First-principles data

formula	symmetry	case	functional	remark	result
Zr2Cu2Si2AsP	P4mm	Cu(i)^× defect, supercell of 32 atoms	r2SCAN+SOC	-	electronic DOS in a window of about ±0.4 eV centered on the Fermi energy 0.219 states/eV per atom
LaCu2Sb2S2O4	I4/mmm	-	rVV10	-	electronic DOS in a window of about ±0.4 eV centered on the Fermi energy 0.409 states/eV per atom
Mo5Al3	C2/c	Cr(Mo) defect (14-fold site), sublattice concentration 1/20	BEEF-vdW	-	electronic DOS in a window of about ±0.4 eV centered on the Fermi energy 0.637 states/eV per atom
La2CuZn4Al3	P-4m2	-	HSE06	-	electronic DOS in a window of about ±0.4 eV centered on the Fermi energy 0.402 states/eV per atom; G_Hill 42.83 GPa; aggregate Young's modulus Y (VRH) 107.5 GPa; C11 133.3 GPa; C12 29.19 GPa; C13 55.92 GPa
Ba2Pt3AuGa4	P-4m2	Au(i)^× defect, supercell of 30 atoms	rMS-RPBEl	-	electronic DOS in a window of about ±0.4 eV centered on the Fermi energy 0.480 states/eV per atom
AgTlO2	R-3m	Au(Ag) defect, x_Au = 25%	AM05	-	electronic DOS in a window of about ±0.4 eV centered on the Fermi energy 0.298 states/eV per atom
molybdenum diphosphide	Cmc21	Cr(Mo) defect, sublattice concentration 1/12	PBEsol	-	electronic DOS in a window of about ±0.4 eV centered on the Fermi energy 0.188 states/eV per atom
SrSiS3	Pm-3m	-	r2SCAN+D3(BJ)	-	electronic DOS in a window of about ±0.4 eV centered on the Fermi energy 0.366 states/eV per atom
Sc2Ni12P7	P-6	P(Sc)^× defect (15-fold site), supercell of 42 atoms	HISS	-	electronic DOS in a window of about ±0.4 eV centered on the Fermi energy 0.318 states/eV per atom
CoNiGe	Pmc21	V(Ni)^× defect (next to 4 Co, 5 Ge and 4 Ni), supercell of 24 atoms	HSE06	-	electronic DOS in a window of about ±0.4 eV centered on the Fermi energy 0.378 states/eV per atom
MgRhCoSi	F-43m	neutral Co-on-Mg antisite, 32-atom cell	PBEsol	-	electronic DOS in a window of about ±0.4 eV centered on the Fermi energy 0.602 states/eV per atom; spin polarization P close to the Fermi level -17.12 %; net magnetic moment of the simulation cell (spin only) 1.772 μB; highest spin magnetic moment among all atomic sites 1.189 μB
Ti5Hf2C2N5	P-1	V(N)^× defect (next to 6 Ti), supercell of 28 atoms	r2SCAN	-	electronic DOS in a window of about ±0.4 eV centered on the Fermi energy 0.343 states/eV per atom
NbMo3Se8	P-6m2	-	r2SCAN+rVV10	-	electronic DOS in a window of about ±0.4 eV centered on the Fermi energy 0.221 states/eV per atom
La4Au3Ag	Pm	Cd(Ag) defect, sublattice concentration 1/4	v2-sregTM	-	electronic DOS in a window of about ±0.4 eV centered on the Fermi energy 0.959 states/eV per atom
LaRu2Ga2B	P4/mmm	V(Ga)^× defect, supercell of 24 atoms	PBEsol	-	electronic DOS in a window of about ±0.4 eV centered on the Fermi energy 0.469 states/eV per atom
BaMgPb	P4/nmm	-	rSCAN	-	electronic DOS in a window of about ±0.4 eV centered on the Fermi energy 0.187 states/eV per atom
Y12Ni6Sn	Im-3	V(Y)^× defect, supercell of 38 atoms	LDA	-	electronic DOS in a window of about ±0.4 eV centered on the Fermi energy 0.884 states/eV per atom
Ni5AuIn2	I4/mmm	-	HSE06	-	electronic DOS in a window of about ±0.4 eV centered on the Fermi energy 0.241 states/eV per atom; spin polarization P close to the Fermi level 5.56 %; highest spin magnetic moment among all atomic sites 0.839 μB
Zr4Co7Ge6	Im-3m	V(Co)^× defect (4-fold site), supercell of 34 atoms	r2SCAN	-	electronic DOS in a window of about ±0.4 eV centered on the Fermi energy 0.530 states/eV per atom
MnFe4Ni15	P4/mmm	Mo substituting for Fe (site 1 of 2), 25% Mo	r2SCAN	-	electronic DOS in a window of about ±0.4 eV centered on the Fermi energy 0.644 states/eV per atom; spin polarization P close to the Fermi level -31.93 %; net magnetic moment of the simulation cell (spin only) 22.23 μB; highest spin magnetic moment among all atomic sites 3.762 μB
BaYCo4P4	P4/mmm	V(Y)^× defect, supercell of 40 atoms	SOGGA11	doubtful: the cells may be in different spin or electronic states, so their differences needn't come from the stated change	electronic DOS in a window of about ±0.4 eV centered on the Fermi energy 0.747 states/eV per atom
FeCo3Pt2Ni6	Immm	-	r2SCAN+rVV10	-	electronic DOS in a window of about ±0.4 eV centered on the Fermi energy 0.812 states/eV per atom; spin polarization P close to the Fermi level -64.71 %; highest spin magnetic moment among all atomic sites 3.138 μB
AuCu6Ga	P-6m2	neutral Cu vacancy (site 1 of 2), 24-atom cell	LDA	-	electronic DOS in a window of about ±0.4 eV centered on the Fermi energy 0.288 states/eV per atom
Co5Ni4	I4/mmm	V(Co)^× defect (next to 6 Co and 6 Ni), supercell of 27 atoms	r2SCAN	-	electronic DOS in a window of about ±0.4 eV centered on the Fermi energy 0.968 states/eV per atom; spin polarization P close to the Fermi level -72.29 %; net magnetic moment of the simulation cell (spin only) 34.57 μB; highest spin magnetic moment among all atomic sites 2.055 μB
BaCa2Au2	Cmc21	La(Ba) defect, sublattice concentration 1/6	r2SCAN+SOC	-	electronic DOS in a window of about ±0.4 eV centered on the Fermi energy 0.681 states/eV per atom
Mg2ZrPt3	P-3m1	-	vdW-DF2	-	electronic DOS in a window of about ±0.4 eV centered on the Fermi energy 0.494 states/eV per atom
Ti3NbAl2C2	P3m1	neutral Nb-on-Ti antisite (site 3 of 3), 32-atom cell	r2SCAN	-	electronic DOS in a window of about ±0.4 eV centered on the Fermi energy 0.332 states/eV per atom
Sr2Au2Ge3	P21/m	Au(i)^× defect, supercell of 28 atoms	optB88-vdW	-	electronic DOS in a window of about ±0.4 eV centered on the Fermi energy 0.346 states/eV per atom
Ti3ZnC2 MAX phase	-	V(Zn)^× defect, supercell of 48 atoms	r2SCAN+D3(BJ)-ATM	-	electronic DOS in a window of about ±0.4 eV centered on the Fermi energy 0.445 states/eV per atom
NiSi	Pmmn	-	WC	-	electronic DOS in a window of about ±0.4 eV centered on the Fermi energy 0.283 states/eV per atom
1T-titanium diselenide	-	Lu(Ti) defect, x_Lu = 5.56%	PBEsol	-	electronic DOS in a window of about ±0.4 eV centered on the Fermi energy 0.321 states/eV per atom
Sc2FeC2	C2/m	Ru(Fe) defect, sublattice concentration 1/6	BEEF-vdW	-	electronic DOS in a window of about ±0.4 eV centered on the Fermi energy 0.570 states/eV per atom; spin polarization P close to the Fermi level 5.43 %; net magnetic moment of the simulation cell (spin only) 2.75 μB; highest spin magnetic moment among all atomic sites 0.889 μB